Simulation summary

HSE gives Be2GeSiN4 (space group I-4) (temperature: 300) a BTE-predicted c-direction phonon thermal conductivity κph at room temperature in HSE06 of 113.39 W/mK.
HSE gives Th3P4-type Hf3N4 a formation energy from the elements of -1.65 eV atom⁻¹.
GGA-PBEsol gives Fe3Pd (space group P4/mmm) an intrinsic (phonon-limited) resistivity along the easy transport direction at room temperature of 3.94 micro-ohm cm, an average phonon-limited current spin polarization of 94 %, an absolute value of the average spin polarisation of the phonon-limited current of 94 % and a maximum spin polarization of the phonon-limited current over all directions of 95 %.
r²SCAN gives K4ZnSeS2 (space group #2) (temperature: 300) a κL along the highest-κ direction at room temperature (r2SCAN, BTE) of 0.69 W/mK, a direction-averaged phonon thermal conductivity of the isotopically pure crystal at room temperature from the Boltzmann transport equation with r2SCAN of 0.55 W/mK, a four-phonon contribution to the total scattering rate of heat-carrying phonons at room temperature (BTE, r2SCAN) of 19.0 %, a r2SCAN BTE mean free path Λ50 at 50% thermal conductivity accumulation at room temperature of 6.5 nm, a κ_lat along the a axis at room temperature from the phonon Boltzmann equation in r2SCAN of 0.69 W/mK and a component of the lattice thermal conductivity tensor along b at room temperature (DFT-r2SCAN, BTE) of 0.52 W/mK.
strained cells' levels (r2SCAN, without spin-orbit coupling) gives Ir2Si3S3 (space group #148) (temperature: 900, bands: hse06, carriers: holes, doping: 19) a deformation potential E_def of the valence band of 2.8 eV.
r²SCAN gives K6MgBr2Cl6 (space group Fm-3m) a formation energy from the elements of -2.14 eV atom⁻¹.
r²SCAN predicts that LiMgBeBC2 (space group Pmma) has a formation energy from the elements of -0.08 eV atom⁻¹.
linear response in r2SCAN predicts that Hf8C2O (space group #12) has an EPC constant λ of 0.31.